First-principles data

Crystal; Symmetry; System; Theory; Remark; Work function Φ [eV]
RhAu8; I4/mmm; (110) surface, 12.1 Å film; vdW-DF3-opt1; -; 5.4
monoclinic Pd2AuCu2(001) slab; C2/m; 4.3 Å thick film; TASK; -; 4.1
Zr5RuCo4; P4/mmm; (110) surface, 9.0 Å film; hybrid DFT (HSE06); doubtful; 4.0
MgSc3In2; P-3m1; (10-10) surface, 12.9 Å film; hybrid DFT (HSE06); -; 3.6
tetragonal CaNiRuGe2(100) slab; I-4m2; 8.0 Å thick film; vdW-DF3-opt2; -; 4.4
tetragonal CaHf4Zn5(101) slab; P4/mmm; 13.0 Å thick film; r2SCAN+SOC; -; 3.8
ScHfZn2; -; (110)-oriented film, thickness ≈ 9 Å; DFT (PBEsol); -; 4.1
Y6GaAs2; -; (10-10)-oriented film, ~14 Å thick, indexed on the ordered crystal's axes, outermost Y replaced by Lu; SG4; -; 2.9
TiNb4; C2/m; (100) surface, 13.4 Å film; DFT (r2SCAN); -; 3.6
cubic ScHfIrPd(110) slab; F-43m; 9.2 Å thick film; MVS; -; 3.9
MnS2; -; As substituting for S in a sheet, 1 in 24; TM; -; 5.8
nickel disulphide; -; (100)-oriented film, thickness ≈ 9 Å; DFT (r2SCAN); -; 5.2
trigonal Pt2AuTe3(0001) slab; P-3m1; 5.1 Å thick film; DFT (PBEsol); -; 5.0
rhombohedral MgYPt4Al2(11-20) slab; R-3m; 8.6 Å thick film; hybrid DFT (HSE06); -; 4.4
tetragonal Ti8Nb(001) slab; I4/mmm; 8.0 Å thick film; hybrid DFT (HSE06); -; 3.9
orthorhombic CaZnSn(001) slab; Pnma; 7.9 Å thick film; DFT (PBEsol); -; 2.8
hexagonal Ti3Ni3Ge2Si(10-10) slab; P-62m; 10.7 Å thick film; DFT (LDA); -; 3.7
cubic BaPdSi(001) slab; P2_13; 13.3 Å thick film; DFT (r2SCAN); -; 2.9
HP-LaPdSn(10-10) slab; -; 13.1 Å thick film; r2SCAN+SOC; -; 2.7
orthorhombic MgSc2In(110) slab; Pmmm; 10.3 Å thick film; DFT (r2SCAN); -; 3.9
hexagonal HfZrSn(10-10) slab; P-62m; 6.7 Å thick film; DFT (r2SCAN); -; 3.9
tetragonal MgAg2Cu(100) slab; I4/mmm; 8.0 Å thick film; DFT (PBEsol); -; 4.1
cubic Fr2WBr6(111) slab; Fm-3m; 6.2 Å thick film; r2SCAN+rVV10; -; 4.0
orthorhombic NiCu3(001) slab; Pmmn; 8.6 Å thick film; DFT (PBEsol); -; 5.0